Calculations on RbHI2 (I4/mcm) with HSE06 (remark: without LO-TO splitting) yield a highest phonon wavenumber at q = 0 (without LO–TO splitting) of 682 cm^-1.

With vdW-DF-cx, we obtain for Ni5Ta (Cmmm) a near-Fermi-level density of states (DOS, window half-width ≈ 0.2 eV) of 0.785 states/eV per atom.

Calculations on Ir3Mo4Rh (I4/mmm) with PET-OMAD-S (machine-learned potential) yield a ΔE_f of -0.27 eV per atom.

With PBEsol+D3(BJ), we obtain for InGa5As6 (P3m1) (remark: doubtful: it includes the strain energy of another functional's geometry) a ΔE_f of -0.25 eV per atom.

Calculations on AuLiPtTi (I-4m2) (keeping the TiPtAuCu lattice) with PBEsol yield a c-axis resistivity–mean free path product of 77.65 10⁻¹⁶ Ω m².

With PET-MAD-S 1.6 (machine-learned potential), we obtain for C3GeNbSi2Sn (Cm) a cell volume per atom of 15.4 Å³ per atom.

Calculations on ordered Ba0.5Ca0.5As (P-6m2) (+2% uniaxial strain parallel to [1-100]) with PBEsol yield a theoretical bandgap energy of 0.00 eV.

With LDA, we obtain for ordered Co2AsPSe0.5S1.5 (P1) (remark: doubtful: it includes the strain energy of another functional's geometry) a mixing energy relative to Co4P4SeS3 and Co4As4SeS3 in the R3 structure of 3.028 meV per atom.